## α-Ga₂O₃(112̄0) contacted by TiB
r²SCAN results
interface energy: -2.72 J m-2

## TiCu on Si(001)
r²SCAN results
interface energy: -0.38 J m-2

## Si(100) contacted by ReB₂
r²SCAN results
interface energy: 2.58 J m-2

## AlGaN₂(0001̄) contacted by PtGe
r²SCAN results
interface energy: 1.74 J m-2

## AlN(0001̄) contacted by RuSb
r²SCAN results
interface energy: 2.25 J m-2

## ZnTe(110) contacted by TaPt₃
r²SCAN results
interface energy: 1.25 J m-2

## CdTe(110) contacted by HfRh₃
r²SCAN results
interface energy: 0.68 J m-2

## 4H-SiC(0001̄) contacted by TiIr₃
r²SCAN results
interface energy: 1.09 J m-2

## AlN(0001̄) contacted by NiZn
r²SCAN results
interface energy: 2.00 J m-2

## InAlP₂(001) contacted by Lu
r²SCAN results
interface energy: -2.38 J m-2

## Si(110) contacted by WC
r²SCAN results
interface energy: 2.31 J m-2

## TiSi on CdZnTe2(001)
r²SCAN results
interface energy: 0.77 J m-2

## BeTe(001) contacted by YGa₆
r²SCAN results
interface energy: -0.41 J m-2

## HfPt3 on GaN(000-1)
r²SCAN results
interface energy: 1.51 J m-2

## Si(100) contacted by Er₃Si₅, with F segregation
r²SCAN results
interface energy: -0.06 J m-2

## c-BN(110) contacted by Y₂C
r²SCAN results
interface energy: 2.16 J m-2

## Si(110) contacted by Lu₃Si₅, with Au segregation
r²SCAN results
interface energy: 0.55 J m-2

## AlAs(110) contacted by Au₃Cu
r²SCAN results
interface energy: 0.58 J m-2

## ZnO(0001̄) contacted by Pt₃Ga
r²SCAN results
interface energy: 1.40 J m-2

## SiGe(110) contacted by TiB
r²SCAN results
interface energy: 1.33 J m-2

## GaN(101̄0) contacted by Re
r²SCAN results
interface energy: 2.55 J m-2

## Mo3Ga on CdZnTe2(001)
r²SCAN results
interface energy: 1.72 J m-2

## diamond(111) contacted by V₅Si₃
r²SCAN results
interface energy: 3.52 J m-2

## Si(110) contacted by TiAl₂
r²SCAN results
interface energy: 0.89 J m-2